Compound	Space group	Case	Functional	Remark	Result
LaSm	R-3m, #166	-0.75% uniaxial strain parallel to [1-100]	DFT (PBE)	-	mean ε<sub>trans</sub> 0.193 %
IrPtSi<sub>2</sub>	Pm, #6	lattice parameters set to PtNiSi<sub>2</sub> values	r2SCAN meta-GGA	-	DOS near E<sub>F</sub> (about ±0.4 eV) 0.139 states/eV per atom
NbO<sub>4</sub>W	P-6m2, #187	-3% biaxial strain in (0001), no Poisson relaxation	r²SCAN+D3(BJ)	-	DOS near E<sub>F</sub> (about ±0.2 eV) 0.423 states/eV per atom
AuCuO	Cmme	at 1.5 GPa	HSE06 hybrid DFT	-	theoretical minimum direct band gap 1.393 eV
AgNi	R-3m, #166	-	DFT (PBEsol)	-	formation energy per atom 0.27 eV per atom
CHfN<sub>4</sub>Ti<sub>4</sub>	R3m, #160	-	DFT (PBE)	doubtful: it includes the strain energy of another functional's geometry	formation energy per atom -1.56 eV per atom
cubic aluminum phosphide	-	-	DFT-LDA	-	volume per atom 20.0 Å3/atom
ordered SnS<sub>0.5</sub>Se<sub>0.5</sub>	Amm2, #38	pressurized to 1 GPa	PBE0@PBE	-	theoretical bandgap 1.29 eV
Al<sub>5</sub>AsN<sub>2</sub>P<sub>2</sub>	Cm, #8	-	LAK	doubtful: so small a gap may close between the k-points	theoretical bandgap 0.04 eV
ordered SnS<sub>1.5</sub>Se<sub>0.5</sub>	Imm2, #44	+2.4% uniaxial deformation along [100], cell otherwise fixed	vdW-DF	-	theoretical minimum direct band gap 0.959 eV
SnGe13	Cm	-	GFN1-xTB (tight binding)	-	lowest zone-centre optic mode frequency (negative when imaginary) 40.12 cm-1
AlAs<sub>2</sub>Ga<sub>2</sub>P	C2, #5	-	MACE-MPA-0 (machine-learned potential)	-	G<sub>Hill</sub> 39.60 GPa; VRH-averaged elastic modulus E 101.6 GPa
Mo<sub>3</sub>Se<sub>5</sub>Te	-	two-dimensional crystal	DFT (PBEsol)	doubtful	E<sub>vac</sub> − E<sub>CBM</sub> 3.62 eV
C<sub>2</sub>FeIr<sub>2</sub>Ni	P-62m, #189	-	DFT (PBE)	-	net spin moment 0.49 μ_B/atom
ilmenite nickel titanate	R-3, #148	-	DFT (PBE)	-	theoretical bandgap 1.01 eV
SeTaTe<sub>3</sub>Ti	P3m1, #156	-	vdW-DF2	-	volume per atom 30.4 Å3/atom